DFT results

At the DFT (r2SCAN) level, an O atom (neighbours Ga at 1.78 Å (which has 4 O), Ga at 1.88 Å (5 O), Zn at 2.01 Å (4 O); 2.55 Å from the defect) at an O vacancy holding one H (charge -1; as H on metal; the missing O was bonded to 1 Ga and 2 Zn; nearest metals Zn at 1.6 Å, Ga at 1.7 Å, Zn at 2.1 Å, Zn at 2.8 Å and Zn at 3.7 Å) in a-InGaZnO<sub>4</sub> at a low density of 5.24 g/cm³ (remark: such values missed their lab check; a learned potential made the glass; it may ionize in a larger cell; metals trap two of the electrons, and in HSE06 such forms are almost never as stable as charge +1; the sign means little, as η is near 1) shows a ¹⁷O NMR quadrupolar coupling parameter C_Q of 3.72 MHz and an electric field gradient asymmetry parameter of 0.87.